Crystal; Space group; Theory; Magnetic moment [μB/atom]
Hf2GaN; P6_3/mmc, #194; r2SCAN+rVV10; 0.0
LiYF4; I4_1/a, #88; DFT-r2SCAN; 0.0
BiAuO2; P2_1/m, #11; DFT-HSE06; 0.0
antiperovskite Co3SnC; -; OFR2; 0.5
Li3Mg8Ag; C2/m; DFT-r2SCAN; 0.0
AgZn2AlTe4; I-42m, #121; r2SCAN+rVV10; 0.0
Mg2Al2Se5; P-3m1, #164; rev-vdW-DF2; 0.0
BaPb6Sn2; Immm, #71; DFT-r2SCAN; 0.0
BiSbTe3; Pnma, #62; DFT-r2SCAN; 0.0
CuHgSI; Pna2_1, #33; r2SCAN+rVV10; 0.0
NaMgAs; P4/nmm; DFT-r2SCAN; 0.0
Mn3Au5; C2/m; DFT-r2SCAN; 0.0